Simulation summary

The reaction C4H12NSi* + H2 → C4H13NSi + H* at a full inhibitor layer of bis(dimethylamino)dimethylsilane (bound by SiMe2(NMe2)2 + H* → SiC4H12N* + C2H7N; 2.1 per nm²) on non-crystalline SiO2 with 4.1 surface OH groups per square nanometer (in-plane cell area 1.45 nm², pressure of the gas 10 Pa) was studied in transition-state theory on ωB97M-V//r2SCAN+rVV10 (remark: r2SCAN+rVV10 missed its lab check on layers' densities and losses; one patch of a glass that a learned potential made; the slab has a lower form), where its Arrhenius activation energy E_a with the adsorbed state as initial state, T = 250 °C equals 2.73 eV, its log10 of the rate constant from the adsorbed state in s⁻¹ at 250 °C equals -15.0, its log10(k_rev/s⁻¹) at 250 °C equals -3.1, its Arrhenius desorption energy E_des of the gaseous product, T = 250 °C equals 0.59 eV, its log10[k_des(product) (s⁻¹)] at 250 °C equals 11.4 and its log10 of the probability of reaction per gas-surface collision at 250 °C equals -28.5.